{"formula": "rhombohedral PtBi2Se", "sg": "R-3m, #166", "case": "(11-20) face, 4.0-Å-thick slab", "xc": "PBEsol", "remark": "doubtful", "work function [eV]": 4.25}
{"formula": "YZrP2", "sg": "R-3m", "case": "(10-10) surface, 8.8 Å film", "xc": "r2SCAN+D3(BJ)", "work function [eV]": 3.87}
{"formula": "tetragonal Co2ZnGe", "sg": "P4/mmm, #123", "case": "(110) face, 8.0-Å-thick slab", "xc": "v2-sregTM", "work function [eV]": 4.86}
{"formula": "tetragonal TiNi3", "sg": "I4/mmm, #139", "case": "(100) face, 3.5-Å-thick slab", "xc": "AM05", "work function [eV]": 3.76}
{"formula": "NbRh", "sg": "P4/mmm", "case": "(101) surface, 6.8 Å film", "xc": "r2SCAN+D3(BJ)", "work function [eV]": 4.61}
{"formula": "hexagonal TaWCo4", "sg": "P63mc, #186", "case": "(10-10) face, 4.0-Å-thick slab", "xc": "HSE06", "work function [eV]": 4.18}
{"formula": "La2PtPd", "case": "(11-20) thin film, slab thickness ca. 8 Å, Miller indices {110} in the underlying cubic lattice, Lu substitution at the outermost La positions", "xc": "r2SCAN", "work function [eV]": 3.76}
{"formula": "FeRh3Al2", "sg": "P4/mmm", "case": "(101) surface, 8.4 Å film", "xc": "HSE06", "work function [eV]": 4.11}